Simulation summary

Formula, Space group, Case, Method, Remark, Result
Ge7Se6Te, C2/m, at 3 GPa, r2SCAN, -, V/N 21.8 Å³/atom
monoclinic InGaSe₂Te, "Cm, No. 8", -, v2-sregTM, -, N(E) within ~0.2 eV of EF 0.104 states/eV per atom
tetragonal Pb₂Hg₂ZnSe₅, "I-4m2, No. 119", -, PET-MAD-S 1.6 (machine-learned potential), -, lowest zone-center optical phonon frequency (negative if imaginary) -33.80 1/cm
Co5Al4Si, P4/mmm, -, LDA, doubtful, V/N 10.7 Å³/atom
GeSe2, I-42d, at 4 GPa, HSE06, -, effective mass of electrons 0.40 m0
rhombohedral PdCu₂In₂, "R-3m, No. 166", -, optB88-vdW, -, formation enthalpy -0.11 eV per atom
CaMnIrGe2, I-4m2, -, HSE06, -, calculated E_gap 0.00 eV
orthorhombic Cd₃HgTe₄, "Fmm2, No. 42", -, PBEsol, doubtful: it relaxed to a cell whose proportions differ from the given one's by over 8%, V/N 34.3 Å³/atom
rhombohedral MgHg₂Be₂Te₅, "R3m, No. 160", at 2 GPa, HSE06, -, calculated E_gap 1.46 eV
cubic PbSe, "Pm-3m, No. 221", at 6 GPa, MS-B86bl, -, N(E) within ~0.2 eV of EF 0.430 states/eV per atom; ⟨vF⟩ 6.066 10⁵ m/s
orthorhombic CsRbSrH₄, "Cmcm, No. 63", -, HSE06, -, calculated E_gap 3.87 eV
trigonal Au₃Ag₄Cu₂Bi₃, "P3m1, No. 156", -, PET-MAD-S 1.6 (machine-learned potential), -, V/N 20.7 Å³/atom
GaIn3N2Sb2, Pm, -, OFR2, -, N(E) within ~0.2 eV of EF 0.278 states/eV per atom
21R-SiC, R3m, +6.75% shear strain between [1-100] and [0001], MEAM (force field), -, elastic strain energy 17.33 meV/atom; σ_shear 8.184 GPa
Cs2HgSe2, C2/m, -, mTASK, -, effective mass of electrons 0.70 m0
Na3Ga, P4/mmm, -, HSE06, -, calculated E_gap 0.00 eV
orthorhombic In₂TiN₃, "Cmmm, No. 65", -, HSE06, -, V/N 11.7 Å³/atom
rhombohedral RbZnSeH, "R-3m, No. 166", -, HSE06, -, V/N 23.6 Å³/atom
monoclinic Ag₂HgSnS₂Se₂, "C2, No. 5", -, r²SCAN+D3(BJ), doubtful: it includes the strain energy of another functional's geometry, ΔE vs. Fmm2 order 0.064 meV/atom
tetragonal HfTi₃N₂, "P4mm, No. 99", -, r2SCAN, -, N(E) within ~0.2 eV of EF 0.461 states/eV per atom; VRH shear modulus G 119.0 GPa; aggregate Young's modulus Y (VRH) 297.0 GPa; C11 361.3 GPa; C12 126.0 GPa; C13 127.5 GPa
Rb2MgBr2Cl2, I4/mmm, -, HSE06, -, V/N 31.4 Å³/atom
monoclinic Sc₄SiGeS₂, "P2/m, No. 10", -, MACE-MPA-0 (machine-learned potential), without LO-TO splitting, highest Γ-point phonon frequency 335 1/cm
trigonal Sc₃As₂Te, "P-3m1, No. 164", -, PET-MAD-S 1.6 (machine-learned potential), -, C44 56.67 GPa; Voigt-Reuss-Hill Poisson ratio ν_VRH 0.233; longitudinal wave velocity of the polycrystalline aggregate 5.245 km/s; vt (polycrystal) 3.096 km/s; elastic-constant Debye temperature TD 363.7 K
2H delafossite CuAlO₂, -, "uniaxially strained by +2.4% along [11-20], zero transverse strain", r²SCAN+D3(BJ), -, calculated smallest valence-to-conduction band gap at the same k-point 2.858 eV
tetragonal Sc₂Ti₂BiSb, "I4mm, No. 107", -, PBEsol, -, N(E) within ~0.4 eV of EF 1.104 states/eV per atom
rhombohedral InAl₄PSb₄, "R3m, No. 160", -, PBEsol, -, V/N 28.4 Å³/atom
tetragonal CH₄P₂O, "P-42₁m, No. 113", at 3 GPa, HISS, -, calculated E_gap 2.53 eV
tetragonal MgCu₂TiO₄, "I-4, No. 82", -, HSE06, -, calculated density 4.511 g cm⁻³; mean NN distance 1.910 Å; lattice parameter along the a axis 4.602 Å; unit-cell parameter c 9.151 Å; O-site bond length averaged over the 4 nearest neighbours 1.995 Å
Ca4BiS2Cl, I4/mmm, -, OFR2, -, V/N 25.6 Å³/atom
Li3NpS4, Pmmm, -, r2SCAN, -, N(E) within ~0.4 eV of EF 0.513 states/eV per atom; spin polarisation of the electronic states near the Fermi level 71.77 %; maximum local spin moment 2.776 μB
hexagonal Mg₃La₃Pt₂Ni, "P-62m, No. 189", -, PBEsol, -, formation enthalpy -0.66 eV per atom
tetragonal CsRbPb₂Br₆, "P4/mmm, No. 123", -, PBEsol, -, V/N 40.4 Å³/atom